First-principles data

[PBE0-D3(BJ)//ωB97X-D3(BJ)] the gas-phase dissociation WPhF5 → WF5 + Ph (remark: not checked against measurements): bond dissociation energy (BDE) at 0 K = 2.46 eV
[ωB97X-D3(BJ)] gaseous SnOF⁺, singlet, cation of: fluorooxotin (remark: a ground state's spin is unsure): harm. freq. (mode 1/4, ascending) = 143 cm⁻¹, harm. freq. (mode 2/4, ascending) = 147 cm⁻¹, harm. freq. (mode 3/4, ascending) = 720 cm⁻¹, harm. freq. (mode 4/4, ascending) = 901 cm⁻¹
[a mean-field microkinetic model on r2SCAN+rVV10//rev-vdW-DF2 (worse than guessing on published processes)] thermal ALD of IrSi on Si-terminated IrSi(011) (axes b < a < c) from Ir(CH2CHCH2)(CO)3, then SiH3Cl, doses: 10 Pa for 2 s then 100 Pa for 10 s, with 5 s purges (remark: this model missed its lab check; growth from the precursor alone may be false; the model has no sink for the precursor's carbon, so any that stays limits growth; some by-products' volatility is assumed; unlimited, CVD-like growth from an endless supply of gas, off the film's composition, with solid C favoured): net growth per cycle (GPC) of Ir at 300 °C = 2.1 atoms/nm², net growth per cycle (GPC) of Si at 300 °C = 3.5 atoms/nm², net growth per cycle (GPC) of Ir at 400 °C = 20 atoms/nm², net growth per cycle (GPC) of Si at 400 °C = 34 atoms/nm²
[transition-state theory on optB88-vdW//r2SCAN+rVV10] clean (110) surface of molybdenum, MoO2Cl2 adsorbed on a full inhibitor layer of methanethiol (bound by MeSH → CH3S* + ½ H2; 7.8 per nm²), 1.54 nm² cell, gas at 10 Pa (remark: not checked against measurements; the adsorbed precursor is ionized, so this holds only at about one per cell; with estimated vibrations): log10 of the equilibrium fractional coverage by the intact molecule at 400 °C, ignoring reactions = -4.8
[r2SCAN+rVV10] amorphous HfSiO4, one H2O molecule, at one cell's bottleneck, centred 1.93 Å from the nearest atom of the undisturbed glass, closest contact H to O 1.71 Å (remark: a learned potential made the glass; for the intact gas, which may also react with the glass; the gas only turns or shifts at the saddle; the barrier is only a lower bound for its path): length of the jump through the saddle point = 0.4 Å, maximum net displacement of a glass atom in the jump over the barrier = 0.2 Å, Em of that single hop from its higher-energy site (coarser settings) = 1.91 eV, single-hop migration barrier from the deeper site (coarser settings) = 1.93 eV
[r2SCAN ΔSCF] amorphous Al2O3 sandwiched between TaN(001) electrodes, N atom (bonded to 5 Ta at 2.07 to 2.26 Å; in the electrode's outer plane) in a stack (remark: atoms' shifts narrowly missed their lab check; one small model of the interface; the stack has a lower, rebuilt form): N 1s XPS peak position in binding energy (EF = 0, calibrated to one measured peak) = 398.02 eV, N 1s core-level shift (CLS) with respect to the mean line inside the electrode = 0.03 eV
[r2SCAN+rVV10//rev-vdW-DF2] dissociation of adsorbed Ru(CH2CHCHCH2) into adsorbed Ru(CH2CHCHCH) and H on O-precovered Ru(0001) (11.8 O atoms per nm²), 1.02 nm² cell (remark: this method puts whole depositions too far uphill): energy change of the surface reaction, each species adsorbed on its own = 0.84 eV
[transition-state theory on rev-vdW-DF2//r2SCAN+rVV10] NH2/NH-terminated amorphous Si3N4 (4.3 NH2/nm², 4.3 NH/nm²), reaction Ru(tmm)(CO)3 → RuC7H6O3(NH2)* (in which the surface's Si-N bond parts, with what it took from the surface in brackets; Ru(tmm)(CO)3 = tricarbonyl(trimethylenemethane)ruthenium), 1.16 nm² cell, gas at 10 Pa (remark: this method missed its lab check on sticking probabilities; its edge-sharing tetrahedra may be unusually reactive; one patch of a glass that a learned potential made; the slab has a lower form; with estimated vibrations): base-10 logarithm of the unimolecular rate constant from the adsorbed state in s⁻¹ at 250 °C = -4.1
[ωB97X-D3(BJ)] product complex of the gas-phase abstraction Rh(acac)3 + OH → Rh(CH3C(O)CHC(CH2)O)(acac)2 + H2O, doublet; acac: acetylacetonate: length of the C–H bond that is cleaved in the reaction = 3.95 Å, Mayer bond order (MBO) of the C–H bond cleaved during the reaction = 0.00, r(O–H) for the bond made in the reaction = 0.97 Å, MBO(O–H) for the bond formed during the reaction = 0.99
[r2SCAN] amorphous In2O3, In atom (bonded to 4 O; to 5 O without the defect; 3.29 Å from the defect) at interstitial H (charge +1; as a hydroxyl; nearest metals In at 2.7 Å, In at 2.8 Å, In at 3.1 Å, In at 3.2 Å and In at 3.2 Å) (remark: not checked against measurements; a learned potential made the glass; includes a lasting rearrangement of the glass; without the cell's charged background, about 0.2 eV higher per unit of positive charge; with the core hole its sign may differ): In 1s XPS binding energy shift (initial-state approximation) referenced to the mean of all In sites in the defect-free film = 0.19 eV, ΔEB(In 1s, initial state) with respect to the same site in the defect-free cell = 0.20 eV
[ωB97M-V//ωB97X-D3(BJ)] dissociative attachment process e + RuOBr3 → O⁻ + RuBr3 in the gas phase (remark: not checked against measurements; unsure, as CCSD(T) disagrees): thermochemical onset at 0 K = 2.51 eV
[HSE06] Al on Hf's site in a stack of amorphous HfO2 between Pt(111) electrodes, 3.1 Å from the electrode's outer plane at interface 1, in the amorphous HfO2, at a site bonded to 6 O, 9.9×10¹³ per cm² (remark: one site in one model; run without spin; only its sign was checked against measurements): shift of the metal/oxide barrier for electrons (positive toward higher effective work function) = 0.20 eV
[rev-vdW-DF2] adsorbed CH2CCCHCHCHCC on Al/Ir-terminated IrAl(110): nearest-neighbour C_ads–Ir_surf distance = 1.95 Å, nearest-neighbour C_ads–Al_surf distance = 2.21 Å, largest C-C bond length inside the adsorbate = 1.46 Å
[B2GP-PLYP-D3(BJ)//ωB97X-D3(BJ)] gas-phase dissociation SiF3(NMe2) → SiF2(NMe2) + F (remark: not checked against measurements): bond dissociation energy (BDE) at 0 K = 6.91 eV
[r2SCAN] In-Zn-O in the amorphous phase (In:Zn at. ratio 1:1), O atom (bonded to 4 In at 2.07 to 2.36 Å), defect-free, quenched sample 4 (remark: such values missed their lab check; a learned potential made the glass): ¹⁷O NMR quadrupolar coupling parameter C_Q = 2.97 MHz, asymmetry parameter of the nuclear quadrupole interaction = 0.20
[B2GP-PLYP-D3(BJ)//ωB97X-D3(BJ)] the gas-phase ion-pair formation e⁻ + AlCl(NH2)2 → Al(NH2)2⁺ + Cl⁻ + e⁻ (remark: not checked against measurements): thermochemical onset at 0 K = 8.29 eV